DFT results

r2SCAN+SOC predicts that a (100) slab of SrCa2Ga2 intermetallic in I4/mmm (14.5 Å film) has an average DOS within approximately ±0.2 eV of the Fermi level of 0.724 states/eV per atom. PET-MAD-S 1.6 (machine-learned potential) predicts that a neutral Sc monovacancy (9-fold site) in Sc2Zr2BiAs (scandium zirconium bismuth arsenide) in I4mm (30-atom cell, from the pure elements) has a formation enthalpy of 2.01 eV. DFT-HSE06 gives Ir-site In in Cu3Au-type VIr3 (1 in 24) a substitution energy of 1.52 eV. PBEsol+SOC gives a sheet of FePd2O6 (remark: doubtful) a work function φ of 7.01 eV.